DFT results

Compound  Space group  observed  Method  Result
Au4Y3Si2  C2/m  -  r2SCAN  unscreened Drude plasma frequency ħω_p 3.33 eV; minimum Drude plasma frequency over polarization directions 2.69 eV; energy of the lowest-lying plasmon 13.06 eV; Q_LSP (−ε′/ε″) at 633 nm 0.34; percentage of solar radiation absorbed by an opaque slab 43 %; fraction of daylight transmitted by a 10-nm-thick film 34 %
NpCsGeI6  C2  -  r2SCAN+U  ΔHf -1.1 eV per atom
InZn2ZrHf  Amm2  -  r2SCAN  Drude plasma frequency 3.50 eV; Fermi velocity vF (rms) 4.61 ×10⁵ m/s; ρλ 19.0 ×10⁻¹⁶ Ω m²; ħω_p,min 3.20 eV; maximum Drude plasma frequency 3.97 eV; figure of merit ρλ along the optimal transport axis 15.1 ×10⁻¹⁶ Ω m²
Ir4RhCo3  Pmma  -  r2SCAN  occupation n_3d per Co atom 7.6; centre of gravity of the occupied Co 3d states with respect to the Fermi energy -2.93 eV; occupation n_4d per Rh atom 8.2; centre of gravity of the occupied Rh 4d states with respect to the Fermi energy -3.49 eV; occupation n_5d per Ir atom 7.9; centre of gravity of the occupied Ir 5d states with respect to the Fermi energy -3.61 eV
AlTaSc  P4/nmm  -  r2SCAN  ⟨V_Bader⟩(Sc) 13.0 Å³; ⟨V_Bader⟩(Ta) 21.6 Å³; ⟨V_Bader⟩(Al) 25.9 Å³
Re7B3  P63mc  bulk modulus 390 GPa (high-pressure X-ray diffraction)  r2SCAN  bulk modulus B0 389 GPa
C16H20F12O4  P-1  -  r2SCAN+rVV10  ΔHf -0.8 eV per atom
C10H6CoN6NaO8  P-1  -  r2SCAN+rVV10 shifted to the HSE06 gap  direct absorption onset at α = 1 μm⁻¹ 3.82 eV; theoretical onset–gap separation (E_onset − E_gap) 0.10 eV; direct absorption onset at α = 10 μm⁻¹ 3.94 eV; α at 589 nm (direct transitions only) 0.00 per μm; photovoltaic efficiency limit of a 0.5 μm film from direct optical transitions 0.3 %
Ba3CaSb2O9  P-3m1  -  r2SCAN  m*_DOS (electrons) 0.33 m_0; Nc at 300 K 4.8e+18 per cm³; energy distance from the lowest conduction band to the next 3.49 eV; hole effective mass 2.3 m_0; mdh* 6.6 m_0; effective DOS Nv (T = 300 K) 4.2e+20 per cm³
SnNbHf  P4/nmm  -  r2SCAN  σ_abs/V for a small spherical nanoparticle in water at λ = 400–700 nm 13 μm²/μm³; σ_abs/V for a small spherical nanoparticle in water at λ = 700–1350 nm 5.3 μm²/μm³
Ru2Sc2Y  P4/mbm  -  r2SCAN  electronic density of states at the Fermi level N(EF) 0.43 per eV per atom
IrGaSe3  P21/m  -  r2SCAN+rVV10  bulk modulus B0 39 GPa